Calculated properties

When a Br7P(111) slab (space group Pnma) (top layer Br, then Br and 2 Br) is calculated with r²SCAN+rVV10, the occupied surface-state energy referenced to the valence band top is 0.29 eV and the azimuthally averaged tensile surface stress is 0.2 N/m.

When a (210)-oriented surface of celestine (O4SSr) (space group Pnma) (top layer O, then O and SrSO2) is calculated with r2SCAN, the occupied surface-state energy referenced to the valence band top is 0.62 eV, the E_CBM − ESS (lowest unoccupied surface state) is 0.13 eV and the azimuthally averaged tensile surface stress is 1.2 N/m.

We ran r²SCAN+U on a FeO6Sr2Ta(10-1) slab (space group P21/c) (top layer a half layer of O, then a half layer of O and O) and found that its occupied surface-state energy referenced to the valence band top is 0.60 eV, its E_CBM − ESS (lowest unoccupied surface state) is 0.21 eV and its azimuthally averaged tensile surface stress is 0.3 N/m.

When an Ag2P2S11Ti2(101) slab (space group Pnma) (top layer 2 S, then AgS) is calculated with r²SCAN+rVV10, the occupied surface-state energy referenced to the valence band top is 0.24 eV and the azimuthally averaged tensile surface stress is 0.1 N/m.